MoO2Cl2 adsorbed on a full inhibitor layer of bis(dimethylamino)dimethylsilane (bound by SiMe2(NMe2)2 + H* → SiC4H12N* + C2H7N; 2.1 per nm²) on amorphous SiO₂ surface with an OH density of 4.1 nm⁻² (1.45 nm² cell) was studied in optB88-vdW//r2SCAN+rVV10 (remark: not checked against measurements; one patch of a glass that a learned potential made; the slab has a lower form), where its adsorption energy for molecular (undissociated) adsorption, negative if favorable equals -0.88 eV. Within PBEsol ΔSCF on r2SCAN+rVV10 geometries, a surface Ru atom (bonded to H, 6 Al and 4 Ru, and to C of the adsorbate; 0.1 Å above the adsorbate-free surface's top heavy atom; one of 2 alike) beside intact adsorbed (2,4-dimethylpentadienyl)(ethylcyclopentadienyl)ruthenium on bare RuAl(110) (coverage 1.00 per nm²) (remark: its lab check passed, but had no case like this; partly dissociated, with a bond stretched by over 18%) is found to have a ΔBE(Ru 3d5/2) vs. the substrate peak of 0.11 eV. Within B2GP-PLYP-D3(BJ)//ωB97X-D3(BJ), SO(OH) → SO + OH (gas phase) (remark: not checked against measurements) is found to have an energy required to break the bond at T = 0 K of 2.77 eV. wurtzite GaN with 8.33% Mg and 4.17% Ta on the cation sublattice (stress-free, one quasi-random Ga42Mg4Ta2N48 cell, single domain) was studied in LDA (remark: the same calculation in r2SCAN+rVV10 missed its lab check), where its piezoelectric modulus d33 equals 3.8 pm/V, its piezoelectric modulus d31 equals -1.8 pm/V, its piezoelectric modulus d15 equals -3.5 pm/V and its piezoelectric strain coefficient d33,f of a laterally clamped film, along c equals 2.71 pm/V.